Computed values

Within r2SCAN, an O atom (bonded to 3 In and 1 Zn; to 2 In and 1 Zn without the defect; 2.89 Å from the defect) at an O vacancy (charge +2; the missing O was bonded to 1 In and 3 Zn; nearest metals Zn at 2.2 Å, In at 2.3 Å, Zn at 2.5 Å, Zn at 2.5 Å and Zn at 3.4 Å) in a-In–Ga–Zn–O with cation ratio In:Ga:Zn = 3:1:2 (remark: such values missed their lab check; a learned potential made the glass) is found to have a ¹⁷O quadrupole coupling constant (C_Q) of 3.69 MHz and an asymmetry parameter of the nuclear quadrupole interaction of 0.59.
Within LAK on r2SCAN geometries, an O atom (bonded to 4 In; 3.95 Å from the defect) at an O vacancy holding one H (charge +1; as H on metal; the missing O was bonded to 1 In, 1 Ga and 2 Zn; nearest metals Ga at 1.7 Å, Zn at 2.1 Å, In at 2.5 Å, Zn at 2.8 Å and Zn at 3.5 Å) in a-In–Ga–Zn–O with cation ratio In:Ga:Zn = 4:2:3 (remark: such values missed their lab check; a learned potential made the glass) is found to have a ¹⁷O quadrupole coupling constant (C_Q) of 2.11 MHz.
An O atom (bonded to 1 In and 2 Ga; 3.87 Å from the defect) at an O vacancy holding one H (charge -1; as H on metal; the missing O was bonded to 3 In and 1 Ga; nearest metals Ga at 1.3 Å, In at 1.7 Å, In at 2.6 Å, In at 2.6 Å and In at 3.7 Å) in amorphous In-Ga-O with In:Ga = 3:1 was studied in LAK on r2SCAN geometries (remark: such values missed their lab check; a learned potential made the glass; metals trap two of the electrons, and in HSE06 such forms are almost never as stable as charge +1), where its ¹⁷O quadrupole coupling constant (C_Q) equals 5.41 MHz.
Within LAK on r2SCAN geometries, an O atom (bonded to 3 Ga; 3.21 Å from the defect) at interstitial H (charge -1; as a hydroxyl; nearest metals Ga at 2.4 Å, In at 2.6 Å, In at 2.6 Å, Ga at 2.8 Å and In at 2.9 Å) in amorphous In-Ga oxide (In:Ga = 2:1) (remark: such values missed their lab check; a learned potential made the glass; metals trap two of the electrons, and in HSE06 such forms are almost never as stable as charge +1) is found to have a ¹⁷O quadrupole coupling constant (C_Q) of 5.85 MHz.
An O atom (of a hydroxyl; neighbours Ga at 1.84 Å (which has 4 O), Ga at 1.87 Å (5 O); H at 1.006 Å; 1.01 Å from the defect) at interstitial H (charge +1; as a hydroxyl; nearest metals Ga at 2.3 Å, Ga at 2.4 Å, Ga at 2.4 Å, Ga at 2.8 Å and Ga at 3.0 Å) in amorphous Ga2O3 was studied in LAK on r2SCAN geometries (remark: such values missed their lab check; a learned potential made the glass), where its ¹⁷O quadrupole coupling constant (C_Q) equals 6.41 MHz and its asymmetry parameter of the nuclear quadrupole interaction equals 0.51.
Within LAK on r2SCAN geometries, an O atom (bonded to 4 In; to 3 In without the defect; 2.35 Å from the defect) at interstitial H (charge -1; as a hydroxyl; nearest metals In at 2.4 Å, In at 2.5 Å, In at 2.8 Å, In at 2.9 Å and In at 2.9 Å) in a-In–Ga–Zn–O with cation ratio In:Ga:Zn = 4:1:1 (remark: such values missed their lab check; a learned potential made the glass; it may ionize in a larger cell; metals trap two of the electrons, and in HSE06 such forms are almost never as stable as charge +1; includes a lasting rearrangement of the glass) is found to have a ¹⁷O quadrupole coupling constant (C_Q) of -1.24 MHz.
An O atom (bonded to 2 In and 1 Zn; 3.94 Å from the defect) at interstitial H (charge -1; as a hydroxyl; nearest metals Zn at 2.3 Å, Zn at 2.4 Å, In at 2.5 Å, In at 2.7 Å and In at 3.3 Å) in a-In–Ga–Zn–O with cation ratio In:Ga:Zn = 2:1:2 was studied in r2SCAN (remark: such values missed their lab check; a learned potential made the glass; metals trap two of the electrons, and in HSE06 such forms are almost never as stable as charge +1; includes a lasting rearrangement of the glass), where its ¹⁷O quadrupole coupling constant (C_Q) equals 3.59 MHz and its asymmetry parameter of the nuclear quadrupole interaction equals 0.33.
An O atom (bonded to 2 In and 1 Ga; 2.74 Å from the defect) at interstitial H (charge +1; as a hydroxyl; nearest metals Ga at 2.3 Å, Ga at 2.3 Å, Zn at 2.4 Å, Zn at 2.5 Å and In at 2.6 Å) in a-In–Ga–Zn–O with cation ratio In:Ga:Zn = 2:2:1 was studied in HSE06 on r2SCAN geometries (remark: such values missed their lab check; a learned potential made the glass; includes a lasting rearrangement of the glass), where its ¹⁷O quadrupole coupling constant (C_Q) equals 4.86 MHz.
An O atom (bonded to 1 Ga and 2 Zn; to 1 Ga and 3 Zn without the defect; 3.12 Å from the defect) at an O vacancy holding one H (charge -1; as H on metal; the missing O was bonded to 2 In and 1 Ga; nearest metals Zn at 1.5 Å, In at 1.9 Å, Zn at 2.1 Å, Zn at 2.6 Å and Ga at 3.0 Å) in InGaZnO4 (amorphous, quench rate = 270 K/ps) was studied in LAK on r2SCAN geometries (remark: such values missed their lab check; a learned potential made the glass; metals trap two of the electrons, and in HSE06 such forms are almost never as stable as charge +1; includes a lasting rearrangement of the glass; the sign means little, as η is near 1), where its ¹⁷O quadrupole coupling constant (C_Q) equals -3.54 MHz.
Within r2SCAN, an O atom (bonded to 1 In and 2 Zn at 1.98 to 2.08 Å) in amorphous In-Zn-O with In:Zn = 1:3 (defect-free, quenched sample 1) (remark: such values missed their lab check; a learned potential made the glass) is found to have a ¹⁷O quadrupole coupling constant (C_Q) of 2.37 MHz and an asymmetry parameter of the nuclear quadrupole interaction of 0.86.
An O atom (bonded to 4 Zn; 3.12 Å from the defect) at an O vacancy (charge +2; the missing O was bonded to 2 Ga and 1 Zn; nearest metals Ga at 2.1 Å, Zn at 2.4 Å, Zn at 3.1 Å, Ga at 3.2 Å and Zn at 3.5 Å) in amorphous In-Ga-Zn oxide (In:Ga:Zn = 1:1:2) was studied in LAK on r2SCAN geometries (remark: such values missed their lab check; a learned potential made the glass), where its ¹⁷O quadrupole coupling constant (C_Q) equals -2.54 MHz.
An O atom (bonded to 1 In and 2 Zn; 3.45 Å from the defect) at an O vacancy (charge 0; the missing O was bonded to 1 In and 2 Ga; nearest metals Ga at 1.5 Å, Ga at 1.6 Å, In at 2.7 Å, Zn at 3.3 Å and In at 3.5 Å) in a-In–Ga–Zn–O with cation ratio In:Ga:Zn = 1:3:2 was studied in HSE06 on r2SCAN geometries (remark: such values missed their lab check; a learned potential made the glass), where its ¹⁷O quadrupole coupling constant (C_Q) equals 6.25 MHz.
An O atom (bonded to 2 In and 1 Ga; 3.33 Å from the defect) at interstitial H (charge -1; as H on metal; nearest metals Zn at 1.6 Å, Zn at 1.9 Å, Zn at 2.8 Å, Zn at 3.0 Å and In at 3.1 Å) in a-In–Ga–Zn–O with cation ratio In:Ga:Zn = 2:1:3 was studied in LAK on r2SCAN geometries (remark: such values missed their lab check; a learned potential made the glass; the structure isn't a minimum in HSE06; usually not the lowest form at this charge), where its ¹⁷O quadrupole coupling constant (C_Q) equals 4.54 MHz.
Within LAK on r2SCAN geometries, an O atom (bonded to 1 Ga and 2 Zn; 3.21 Å from the defect) at an O vacancy (charge +2; the missing O was bonded to 4 Zn; nearest metals Zn at 2.1 Å, Zn at 2.4 Å, Zn at 2.5 Å, Zn at 2.9 Å and Ga at 3.0 Å) in amorphous Ga-Zn-O with Ga:Zn = 1:2 (remark: such values missed their lab check; a learned potential made the glass; includes a lasting rearrangement of the glass) is found to have a ¹⁷O quadrupole coupling constant (C_Q) of 4.65 MHz.
Within HSE06 on r2SCAN geometries, an O atom (bonded to 1 In and 2 Ga; 2.95 Å from the defect) at interstitial H (charge -1; as H on metal; nearest metals Ga at 1.6 Å, Ga at 2.9 Å, Ga at 3.1 Å, In at 3.2 Å and In at 3.2 Å) in a-In–Ga–Zn–O with cation ratio In:Ga:Zn = 1:4:1 (remark: such values missed their lab check; a learned potential made the glass; usually not the lowest form at this charge; includes a lasting rearrangement of the glass) is found to have a ¹⁷O quadrupole coupling constant (C_Q) of 6.40 MHz.
An O atom (bonded to 1 In and 2 Ga; 2.52 Å from the defect) at interstitial H (charge -1; as a hydroxyl; nearest metals Ga at 2.4 Å, In at 2.8 Å, In at 2.9 Å, In at 3.1 Å and Ga at 3.1 Å) in a-In–Ga–Zn–O with cation ratio In:Ga:Zn = 3:2:1 was studied in r2SCAN (remark: such values missed their lab check; a learned potential made the glass; metals trap two of the electrons, and in HSE06 such forms are almost never as stable as charge +1; includes a lasting rearrangement of the glass), where its ¹⁷O quadrupole coupling constant (C_Q) equals 4.87 MHz and its asymmetry parameter of the nuclear quadrupole interaction equals 0.44.
An O atom (bonded to 4 In; 2.70 Å from the defect) at interstitial H (charge +1; as a hydroxyl; nearest metals Zn at 2.2 Å, Ga at 2.4 Å, In at 2.5 Å, In at 2.8 Å and In at 2.9 Å) in a-In–Ga–Zn–O with cation ratio In:Ga:Zn = 5:1:3 was studied in r2SCAN (remark: such values missed their lab check; a learned potential made the glass), where its ¹⁷O quadrupole coupling constant (C_Q) equals -1.32 MHz and its asymmetry parameter of the nuclear quadrupole interaction equals 0.70.
Within LAK on r2SCAN geometries, an O atom (bonded to 3 In; 1.91 Å from the defect) at interstitial H (charge +1; as a hydroxyl; nearest metals In at 2.9 Å, In at 2.9 Å, In at 2.9 Å, In at 3.1 Å and In at 3.1 Å) in In2O3 in the amorphous phase (remark: such values missed their lab check; a learned potential made the glass) is found to have a ¹⁷O quadrupole coupling constant (C_Q) of 2.94 MHz.
Within r2SCAN, an O atom (bonded to 3 In and 1 Zn; 3.44 Å from the defect) at an O vacancy holding two H (charge +2; as one H on metal and a hydroxyl; the missing O was bonded to 4 In; nearest metals In at 2.0 Å, In at 2.3 Å, In at 2.4 Å, In at 2.7 Å and In at 3.6 Å) in a-In–Ga–Zn–O with cation ratio In:Ga:Zn = 2:1:1 (remark: such values missed their lab check; a learned potential made the glass) is found to have a ¹⁷O quadrupole coupling constant (C_Q) of -3.80 MHz and an asymmetry parameter of the nuclear quadrupole interaction of 0.43.
An O atom (bonded to 3 In and 1 Zn; 3.54 Å from the defect) at interstitial H (charge -1; as a hydroxyl; nearest metals In at 2.4 Å, In at 2.5 Å, In at 2.6 Å, In at 2.7 Å and In at 2.9 Å) in amorphous In-Ga-Zn oxide (In:Ga:Zn = 10:1:1) was studied in HSE06 on r2SCAN geometries (remark: such values missed their lab check; a learned potential made the glass; the structure isn't a minimum in HSE06; it may ionize in a larger cell; metals trap two of the electrons, and in HSE06 such forms are almost never as stable as charge +1; includes a lasting rearrangement of the glass), where its ¹⁷O quadrupole coupling constant (C_Q) equals -2.69 MHz.
Within r2SCAN, an O atom (bonded to 1 In, 1 Ga and 1 Zn at 1.79 to 2.15 Å) in amorphous In-Ga-Zn oxide (In:Ga:Zn = 1:2:1) (defect-free, quenched sample 4) (remark: such values missed their lab check; a learned potential made the glass) is found to have a ¹⁷O quadrupole coupling constant (C_Q) of 5.58 MHz and an asymmetry parameter of the nuclear quadrupole interaction of 0.61.
Within LAK on r2SCAN geometries, an O atom (bonded to 2 In and 2 Zn at 2.00 to 2.33 Å) in amorphous In-Zn-O with In:Zn = 1:2 (defect-free, quenched sample 1) (remark: such values missed their lab check; a learned potential made the glass) is found to have a ¹⁷O quadrupole coupling constant (C_Q) of 2.23 MHz.
An O atom (bonded to 1 Ga and 3 Zn; 2.84 Å from the defect) at an O vacancy (charge +2; the missing O was bonded to 1 Ga and 3 Zn; nearest metals Zn at 2.1 Å, Zn at 2.2 Å, Zn at 2.3 Å, Ga at 2.4 Å and Zn at 3.5 Å) in amorphous Ga-Zn oxide (Ga:Zn = 1:5) was studied in r2SCAN (remark: such values missed their lab check; a learned potential made the glass; includes a lasting rearrangement of the glass), where its ¹⁷O quadrupole coupling constant (C_Q) equals -4.48 MHz and its asymmetry parameter of the nuclear quadrupole interaction equals 0.62.
An O atom (bonded to 2 Ga and 1 Zn; 3.98 Å from the defect) at interstitial H (charge +1; as a hydroxyl; nearest metals Zn at 2.3 Å, Ga at 2.4 Å, Ga at 2.7 Å, Zn at 2.8 Å and Zn at 3.2 Å) in a-In–Ga–Zn–O with cation ratio In:Ga:Zn = 1:1:4 was studied in r2SCAN (remark: such values missed their lab check; a learned potential made the glass; includes a lasting rearrangement of the glass), where its ¹⁷O quadrupole coupling constant (C_Q) equals 4.97 MHz and its asymmetry parameter of the nuclear quadrupole interaction equals 0.60.
Within HSE06 on r2SCAN geometries, an O atom (bonded to 1 In and 3 Zn at 1.98 to 2.09 Å) in amorphous In-Ga-Zn oxide (In:Ga:Zn = 1:3:6) (defect-free, quenched sample 1) (remark: such values missed their lab check; a learned potential made the glass; the sign means little, as η is near 1) is found to have a ¹⁷O quadrupole coupling constant (C_Q) of -2.01 MHz.
Within LAK on r2SCAN geometries, an O atom (bonded to 2 In and 1 Ga; 3.65 Å from the defect) at an O vacancy (charge +2; the missing O was bonded to 3 In; nearest metals In at 2.6 Å, In at 2.6 Å, In at 2.7 Å, In at 3.1 Å and In at 3.5 Å) in amorphous In-Ga-Zn oxide (In:Ga:Zn = 3:1:1) (remark: such values missed their lab check; a learned potential made the glass) is found to have a ¹⁷O quadrupole coupling constant (C_Q) of 5.55 MHz.
Within r2SCAN with semicore states, an O atom (bonded to 3 In and 1 Ga at 1.82 to 2.41 Å) in amorphous In-Ga-O with In:Ga = 1:1 (defect-free, quenched sample 3) (remark: such values missed their lab check; a learned potential made the glass; the sign means little, as η is near 1) is found to have a ¹⁷O quadrupole coupling constant (C_Q) of -2.44 MHz.
An O atom (bonded to 2 Ga and 1 Zn; 2.89 Å from the defect) at an O vacancy (charge 0; the missing O was bonded to 2 Ga and 1 Zn; nearest metals Zn at 1.6 Å, Ga at 1.6 Å, Ga at 2.7 Å, Zn at 3.7 Å and Ga at 3.7 Å) in amorphous Ga-Zn-O with Ga:Zn = 1:1 was studied in HSE06 on r2SCAN geometries (remark: such values missed their lab check; a learned potential made the glass), where its ¹⁷O quadrupole coupling constant (C_Q) equals 5.74 MHz.
Within r2SCAN, an O atom (neighbours Zn at 2.03 Å (which has 4 O), In at 2.15 Å (5 O), In at 2.28 Å (5 O), In at 2.32 Å (5 O); 2.6 Å from the defect) at an O vacancy (charge +2; the missing O was bonded to 4 In and 1 Zn; nearest metals Zn at 2.2 Å, In at 2.5 Å, In at 2.6 Å, In at 2.7 Å and In at 2.8 Å) in amorphous In-Zn-O with In:Zn = 5:1 (remark: such values missed their lab check; a learned potential made the glass) is found to have a ¹⁷O quadrupole coupling constant (C_Q) of 1.29 MHz and an asymmetry parameter of the nuclear quadrupole interaction of 0.71.
Within HSE06 on r2SCAN geometries, an O atom (bonded to 3 Ga; 3.17 Å from the defect) at an O vacancy holding one H (charge -1; as H on metal; the missing O was bonded to 2 Ga and 2 Zn; nearest metals Ga at 1.4 Å, Ga at 1.7 Å, Ga at 2.1 Å, Ga at 3.0 Å and Ga at 3.6 Å) in amorphous Ga-Zn-O with Ga:Zn = 5:1 (remark: such values missed their lab check; a learned potential made the glass; metals trap two of the electrons, and in HSE06 such forms are almost never as stable as charge +1) is found to have a ¹⁷O quadrupole coupling constant (C_Q) of 5.78 MHz.